Computed values

r²SCAN run on Sn2HfGeO8 (001) surface in Immm, #71, thickness t = 10.0 Å finished: IP = 7.20 eV